Crystal; Space group; Case; Method; Remark; ⁶³Cu isotropic hyperfine constant [MHz]
ZnO (zinc oxide); -; complex formed by S substituting for O and Cu substituting for Zn, charge +1, spin 1, about Cs symmetry, nucleus: Cu with 3 O at 1.88 to 1.90 Å and 1 S at 2.24 Å, part of the defect and with the most spin; r2SCAN on HSE06 geometries; "transition-metal guests' couplings missed their lab check; another electronic state than HSE06's; much of the isotropic part may be the PAW potential's error; the orbital term is left out, and may be large"; -173
monoclinic hafnium oxide; No. 14; complex formed by a Cu interstitial and S substituting for O, charge +2, spin 1/2, on the O site with 3 Hf at a mean 2.08 Å, about C1 symmetry, nucleus: Cu with 3 O at 1.91 to 1.95 Å, 1 S at 2.25 Å and 2 Hf at 2.60 to 2.61 Å, part of the defect and with the most spin; r2SCAN on HSE06 geometries; "transition-metal guests' couplings missed their lab check; much of the isotropic part may be the PAW potential's error; the orbital term is left out, and may be large"; -337
low quartz (silica); -; complex formed by a Cu interstitial and Ge substituting for Si, charge 0, spin 1/2, about C1 symmetry, nucleus: Cu with 2 O at 1.93 to 1.98 Å and 1 Ge at 2.33 Å, part of the defect and with the most spin; DD-PBE0 on HSE06 geometries; "transition-metal guests' couplings missed their lab check; this charge is never the stable one; much of the isotropic part may be the PAW potential's error; the orbital term is left out, and may be large"; 69.0
Ge (germanium); -; substitutional Cu dopant, at the measured lattice, charge -1, spin 1, about C3v symmetry, nucleus: Cu with 4 Ge at 2.31 to 2.35 Å, part of the defect and with the most spin; DD-PBE0 on HSE06 geometries; "transition-metal guests' couplings missed their lab check; the ground state is unsure; probably depends on the cell's size; sensitive to the k-mesh; much of the isotropic part may be the PAW potential's error; rough, as it's sensitive to the k-mesh; the orbital term is left out, and may be large"; -22.6